When an O atom (bonded to 3 Ga; 2.69 Å from the defect) at an O vacancy (charge +2; the missing O was bonded to 4 Ga; nearest metals Ga at 2.1 Å, Ga at 2.2 Å, Ga at 2.3 Å, Ga at 2.5 Å and Ga at 3.4 Å) in am-Ga$_2$O$_3$ is calculated with r2SCAN (remark: not checked against measurements; a learned potential made the glass; without the cell's charged background, about 0.2 eV higher per unit of positive charge; with the core hole its sign may differ), the initial-state chemical shift of the O 1s binding energy from its mean in the defect-free film is 0.23 eV and the O 1s binding energy shift in the initial-state approximation, relative to the same atom without the defect is 0.51 eV. We ran HISS on Hf-site Si near the a-HfO$_2$/a-InGaZnO$_4$ interface (2.6 Å into the amorphous HfO2 from interface 1) (remark: one site in one model; a metastable level in HSE06; the same calculation in HSE06 missed its lab check) and found that its Fermi level above the amorphous InGaZnO$_4$ VBM at which charge states +1 and 0 have equal formation energy is 1.60 eV. When MoBr4 adsorbed on Mo(110) precovered with 3.6 C2H5 per nm² (1.12 nm² cell) is calculated with r2SCAN+rVV10//rev-vdW-DF2 (remark: the same calculation in rev-vdW-DF2 missed its lab check on clean surfaces; an adsorbed state may be short-lived), the E$_{ad}$ (negative = bound) is -5.12 eV. We ran RPBE on r2SCAN geometries on Ru$_{\mathrm{i}}$ diffusion in TaN (tantalum nitride) (P$\bar{6}$2m) (remark: not checked against measurements; may not be converged with the cell's size) and found that its formation energy of the highest transition state for Ru migration, referenced to bulk Ru is 9.70 eV.